Calculated properties

Nb5WMn4 (space group P4/mmm)
functional: DFT (r2SCAN)
volume: 14.8 Å³ per atom

Al4PAs3 (space group Pmn2_1, #31), neutral arsenic monovacancy (V_{As}) (site 3 of 3), 32-atom cell
functional: DFT (r2SCAN)
remark: doubtful
net spin moment of the cell: 0.500 μB
largest spin moment on one atom: 0.075 μB

2H-NbS2
functional: PBEsol+DMFT
largest lasting moment of a d shell in the paramagnet: 0.257 μB
largest instantaneous moment of a d shell: 1.691 μB

ScAuGa (space group Pnma)
functional: TM
density of states within about 0.4 eV of the Fermi level: 0.529 states/eV per atom

KO3Br (space group R3m), (11-20) surface, 11.9 Å film
functional: DFT-PBEsol
surface energy: 0.16 J/m²

CaMnCl6 (space group C2), sheet, 1 layer
functional: DFT (r2SCAN)
largest spin moment on one atom: 2.998 μB

HfZrRuCo (space group F-43m), (110) surface, 4.5 Å film
functional: EV93
calculated band gap: 0.00 eV

(10-10) Al5PdY3 surface (space group P-62m, #189), 18.1 Å film
functional: SOGGA
remark: doubtful: it includes the strain energy of another functional's geometry
surface energy: 1.65 J/m²